r2SCAN+rVV10 run on Cs3 N8 O8 Sc8 Zr4 in R-3m finished: volume = 14.1 Å³ per atom
r2SCAN+rVV10 run on Ag2 Cs2 Te4 Ti1 in P4₂/mcm finished: bulk modulus = 24 GPa
r2SCAN+rVV10 run on Ir1 Si1 Te1 in P2₁/c finished: calculated least direct gap = 0.93 eV
r2SCAN+rVV10 run on Al12C5S8 in I-4, (100) surface finished: surface energy = 1.67 J/m²
r²SCAN run on Ni2 P5 Si1 in C2/m finished: energy of formation = -0.32 eV per atom
r²SCAN run on orthorhombic TiNiSi, slab: large finished: adsorption energy of H by r2SCAN = -1.02 eV, adsorption energy of N by r2SCAN = -1.98 eV, adsorption energy of H less that of N by r2SCAN = 0.96 eV
r2SCAN+U run on La10 O21 Zn6 in Ima2 finished: density = 6.80 g/cm³, energy above competing phases = 56 meV/atom
HSE06 run on thallium niobate in Amm2 finished: calculated least direct gap = 2.71 eV
r²SCAN run on As2 Ga4 O9(0 0 1) surface in P2/m (remark: perhaps lowered by a distortion) finished: surface energy = 1.21 J/m²
HSE06 run on O4 Po1 Si1 Y2 in Pbcm finished: calculated band gap = 2.37 eV
r²SCAN run on Ba3Lu3IrO9 in R3 finished: density = 8.63 g/cm³, cohesive energy = 6.27 eV/atom
r2SCAN+rVV10 run on La3 Li1 Sn1 Te3 in Pm-3m finished: shear modulus = 27 GPa, Young's modulus = 69 GPa
r²SCAN run on dibismuth trimolybdenum dodecaoxide(0 0 1) surface in Pba2 finished: surface energy = 0.33 J/m²
r²SCAN run on Sr15GeO16 in R3m, (12-32) surface (remark: may be polar) finished: surface energy = 0.76 J/m²
the study of a defect (r2SCAN+rVV10, against HSE06's band edges) run on B1 Cu2 Ga1 Te4 in I-4, Hᵢ finished: defect's formation energy in mid-gap, under the growth that favours it = 0.90 eV
r²SCAN run on C2 Hf2 N2 Sc1 Zr1 in R3m finished: calculated band gap = 0.00 eV
r²SCAN run on Al5 Cu1 O8 in F-43m finished: bulk modulus = 214 GPa
r²SCAN run on VO2 in P21/c, (22-1) surface finished: surface energy = 0.70 J/m²
r2SCAN+rVV10 run on Ga1 Rb1 Se3 in Cc finished: density = 4.31 g/cm³, energy above competing phases = 28 meV/atom, cohesive energy = 3.28 eV/atom
r²SCAN run on B2 Co5 Si1(3 1 0) surface in I4/mcm finished: work function = 4.76 eV
r2SCAN+rVV10 run on osmium digermanide in Cmce finished: net moment = 0.00 μB per atom
r²SCAN run on Bi1 Cs1 O3 in P6₃/mmc finished: calculated least direct gap = 1.72 eV
r²SCAN run on Be1 Ca3 O32 V12(0 1 0) surface in P1 finished: surface energy = 0.47 J/m²
HSE06 run on O4 Sc1 Sr1 Y1 in Pnma finished: calculated band gap = 5.27 eV